compound; space group; case; theory; remark; isotropic ¹³C hyperfine coupling constant [MHz]; b(¹³C) (where A∥ = a + 2b) [MHz]; spin-up minus spin-down electron count in the atom's Voronoi cell [electrons]; s-projected spin magnetization within the atom's PAW sphere [electrons]; integrated p spin density inside the atomic PAW sphere [electrons]
4H-SiC; P63mc; P on C's site next to a vacancy of C, 4H polytype, charge 0, spin 1/2, on the hexagonal site of C and the quasi-cubic site of C, about Cs symmetry, nucleus: C with 4 Si at 1.87 to 1.95 Å, 3.58 Å from the atom with the most spin, mean of 2 alike; HSE; this charge is never the stable one; 22.6; 3.19; 0.032; 0.004; 0.017